r²SCAN+rVV10 run on α-cristobalite SiO2(101) surface with 4.9 single silanol groups per nm², band of the Si-O stretch of OH bonded to Hf and Si (one mode per cell) at the reacting site before the step O-HfCl3* + iPrOH → O-HfCl2(OiPr)* + HCl (earlier: HfCl4 binds at O-H and loses Cl as HCl), cell area 1.6 nm² (remark: not checked against measurements; less sure, as it couples to atoms that were held) finished: infrared intensity (per cell, field normal to the surface) = 40 km/mol